Simulation summary

r²SCAN gives TiTaMnRh [P4mm] a stiffness matrix element C11 of 303 GPa, a stiffness matrix element C12 of 153 GPa, a stiffness matrix element C13 of 200 GPa, a stiffness matrix element C33 of 312 GPa, a stiffness matrix element C44 of 81.3 GPa and a stiffness matrix element C66 of 78.1 GPa.